Calculated properties

1. Sr3(BO3)2 (R-3c): r²SCAN maximum phonon frequency ω_max at the Gamma point (no NAC) 1238 cm-1, position of the strongest Raman peak between 700 and 1400 cm⁻¹ 907 cm-1, Raman scattering efficiency of the strongest peak in the 700–1400 cm⁻¹ range 16.3 10⁻⁹ per cm and steradian, total Raman scattering efficiency in the 700–1400 cm⁻¹ range (excluding LO modes) 19.0 10⁻⁹ per cm and steradian, integrated intensity of the strongest Raman peak between 700 and 1400 cm⁻¹ relative to the whole spectrum 24 %